Compound; Case; Method; Remark; Result
low quartz (SiO2); N-N pair (N_O–N_O); HSE; "the host may rearrange around N_O–N_O(+3); N_O–N_O(+3) may not be converged"; E_bind (isolated defects minus complex) for N_O⁺¹ + N_O⁺¹ + h⁺ → (N_O–N_O)⁺³ 2.45 eV
tetragonal BaNi2P4; neutral Ni vacancy (V_Ni), Ni-rich limit; r²SCAN; -; "formation energy before geometry optimization 1.67 eV; Δμ_tot 0.0 Bohr magnetons"